DFT results

Within SevenNet-0 (machine-learned potential), S substituting for C in Nb2GaC MAX phase (space group P63/mmc) (1 in 8) is found to have a substitution energy of -0.1 eV.

As-site S (S_As) (site 1 of 3) in AlAs6Ga2In3 (space group P1) (1 out of 18) was studied in r²SCAN+D4+SOC (remark: doubtful: it includes the strain energy of another functional's geometry), where its substitution energy equals 0.1 eV.

Te-site I (I_Te) (site 1 of 7) in Bi3S2Sb3Te7 (space group P1) (1 out of 14) was studied in r²SCAN+D3(BJ) (remark: doubtful: it includes the strain energy of another functional's geometry), where its substitution energy equals -0.1 eV.

Within PET-OMat-S (machine-learned potential), Bi-site In (In_Bi) (5-fold site) in Ag2BaBi2 (space group Cmme) (1 out of 12) is found to have a substitution energy of 0.4 eV.

Te-site I (I_Te) in ordered BeSe0.5Te0.5 (space group I-42d) (1 out of 16) was studied in HSE (remark: doubtful: it includes the strain energy of another functional's geometry), where its substitution energy equals 2.3 eV.

Within MACE-MPA-0 (machine-learned potential), I substituting for Se (site 1 of 7) in a sheet of In2Ga6Se7S (1 in 14) is found to have a substitution energy of 0.6 eV.

S-site Br (Br_S) (site 2 of 4) in Mg3S4Te2Zn3 (space group P3m1) (1 out of 12) was studied in PET-OMat-S (machine-learned potential), where its substitution energy equals 0.5 eV.

Ag-site Au (Au_Ag) in AgCaGaMg (space group F-43m) (1 out of 8) was studied in PET-OMat-S (machine-learned potential), where its substitution energy equals -0.8 eV.

S substituting for O (3-fold site) in NaRuBi2O6 (space group R3) (1 in 18) was studied in GGA-PBEsol, where its substitution energy equals 2.3 eV.

Within GGA-PBEsol, Zr substituting for Y (next to 2 Au and 4 Se) in Y5AuSe4 (space group I4/m) (1 in 20) is found to have a substitution energy of 1.0 eV.

Within MACE-MPA-0+D3(BJ) (machine-learned potential), Sn-site Pb (Pb_Sn) in Cu2MgSnTe4 (space group I-42m) (1 out of 4) is found to have a substitution energy of 0.7 eV.

Within r²SCAN, S substituting for C in Si5C (space group P-4m2) (1 in 8) is found to have a substitution energy of -0.3 eV.

Within HSE, Hg substituting for In in a sheet of InSbSe3 (1 in 4) (remark: doubtful: it includes the strain energy of another functional's geometry) is found to have a substitution energy of 1.4 eV.

Within OFR2, As substituting for Bi (next to 2 S and 4 Te) in Bi2Sb4STe8 (space group P1) (1 in 4) (remark: doubtful: it includes the strain energy of another functional's geometry) is found to have a substitution energy of 0.8 eV.

Ge-site Bi (Bi_Ge) in orthorhombic GeS (1 out of 16) was studied in HSE (remark: doubtful: it includes the strain energy of another functional's geometry), where its substitution energy equals 1.1 eV.

Zn-site Al (Al_Zn) (site 1 of 3) in InPt3Sr2Zn4 (space group C222) (1 out of 12) was studied in r²SCAN, where its substitution energy equals -0.7 eV.

S-site Se (Se_S) (site 3 of 3) in S6SnZr2 (space group P-3m1) (1 out of 24) was studied in LDA (remark: doubtful: it includes the strain energy of another functional's geometry), where its substitution energy equals 0.7 eV.

Ta-site Nb (Nb_Ta) (6-fold site) in C5SiTa4Zr2 (space group Pm) (1 out of 8) was studied in optB86b-vdW (remark: doubtful: it includes the strain energy of another functional's geometry), where its substitution energy equals 0.2 eV.

Sn-site Ga (Ga_Sn) (site 4 of 6) in AuCuInSn3 (space group P3m1) (1 out of 18) was studied in r²SCAN+SOC (remark: doubtful: it includes the strain energy of another functional's geometry), where its substitution energy equals -0.1 eV.

Within GGA-PBEsol, Pt-site Ga (Ga_Pt) in IrLa8Pt2Ru (space group P2/m) (1 out of 8) is found to have a substitution energy of 2.0 eV.

Within HSE, Se-site P (P_Se) in InNi3Se2Sn (space group R-3m) (1 out of 8) is found to have a substitution energy of 0.2 eV.

S substituting for O (5-fold site) in KBa3Ru2O9 (space group P-3m1) (1 in 18) was studied in r²SCAN (remark: not the ground state), where its substitution energy equals 1.8 eV.

Within optB88-vdW, S-site Se (Se_S) (site 2 of 3) in NbS3Te3W2 (space group Cm) (1 out of 9) (remark: doubtful: it includes the strain energy of another functional's geometry) is found to have a substitution energy of 0.8 eV.

Ta substituting for Sb in famatinite Cu3SbS4 (space group I-42m) (1 in 4) was studied in r²SCAN, where its substitution energy equals -2.8 eV.